{"compound": "unsupported (110) nanosheet comprising 8 cationic layers of c-HfO2 (Fm-3m)", "system": "each surface carrying 3 added H2O per 36 Å²", "method": "r2SCAN+rVV10", "remark": "not checked against measurements; the film left that phase as it relaxed, and what it became depends on the search; some molecules are loosely bound and turn easily; sensitive to the arrangement of H", "mean M–(μ_3-O) bond distance on the face with the lower vacuum energy level [Å]": 2.07, "mean net Bader charge of O with 3 nearest-neighbor cations at the face with the lower E_vac [e]": -1.31, "mean bond length of OH with 1 nearest-neighbour cation at the face of lower vacuum energy [Å]": 2.09, "average net Bader charge of OH with 1 cation neighbor at the lower-vacuum-level surface [e]": -0.69, "mean length of the bonds from μ_2-OH to cations on the lower-vacuum-level face [Å]": 2.16, "average Bader charge of OH bridging 2 cations on the termination with the lower vacuum level [e]": -0.69}